First-principles data

formula	case	functional	remark	ΔEB(F 1s) vs. F bonded to C in gas-phase Hhfac, mean of 5 alike atoms [eV]	initial-state part of the F 1s shift (relative to F bonded to C in gaseous Hhfac, a mean over 5 such atoms) [eV]	final-state (screening) part of the F 1s shift (relative to F bonded to C in gaseous Hhfac, a mean over 5 such atoms) [eV]
amorphous HfO2 with 6.7 OH per nm²	F atom (bonded to C; one of 5 alike) of intact adsorbed hexafluoroacetylacetone (enol), coverage 0.84 per nm²	r2SCAN ΔSCF on r2SCAN+rVV10 geometries	not checked against measurements; one small patch, and a learned potential made the glass; at best metastable, as a reacted form is lower; a bond of the surface opens	-1.52	-0.42	-1.10